With DD-PBE0 on HSE06 geometries, we obtain for a substitutional vanadium impurity at the indium site in bixbyite In2O3 (Ia-3, cubic) (charge 0, spin 1, on the In site with 6 O at a mean 2.19 Å, about C2 symmetry, nucleus: In with 6 O at 2.16 to 2.21 Å, 3.34 Å from the atom with the most spin, mean of 2 alike) (remark: the isotropic part lacks core polarization) a ¹¹⁵In isotropic hyperfine constant of 54.5 MHz and an axial component of the ¹¹⁵In hyperfine tensor, (A∥ − a_iso)/2 of 0.89 MHz.
With HSE06, we obtain for a defect pair of a substitutional indium impurity at the hafnium site and a substitutional nitrogen impurity at the oxygen site in monoclinic HfO2 (charge +3, spin 1/2, on the O site with 3 Hf at a mean 2.08 Å, about C1 symmetry, nucleus: In with 6 O at 2.07 to 2.26 Å, part of the defect, 2.93 Å from the atom with the most spin) (remark: the isotropic part lacks core polarization) a ¹¹⁵In isotropic hyperfine constant of -7.25 MHz and an axial component of the ¹¹⁵In hyperfine tensor, (A∥ − a_iso)/2 of 0.48 MHz.